DFT results

Formula & Space group & Theory & Remark & Net magnetic moment [μB per atom] \\
\hline
La3Mg3Ru2 & P4/mmm & r2SCAN & - & 0.0 \\
HoRuSi2 & P21/m & r2SCAN & 4f moments left out & 0.0 \\
InF3 & Cmcm & r2SCAN & - & 0.0 \\
LiEr3Ir2 & P4/mmm & PBEsol & 4f moments left out & 0.0 \\
SnSiSe4 & I-4 & r2SCAN & - & 0.0 \\
DyCuGa & C2/m & r2SCAN & 4f moments left out & 0.0 \\
VRh3 & Pm-3m & r2SCAN & - & 0.0 \\
Zn3WN4 & Pmn21 & LDA & - & 0.0 \\